Q: What does DD-RSH-CAM give for a F atom occupying a Te lattice site in monoclinic As2Te3 (Wyckoff letter i, multiplicity 4, bonded to 3 As, mean bond length 2.82 Å) (remark: spin-orbit coupling matters here, and is left out; this method missed its lab check)?
A: The transition level above valence band (+1/-1) is 0.45 eV and the transition level below conduction band (+1/-1) is 0.15 eV.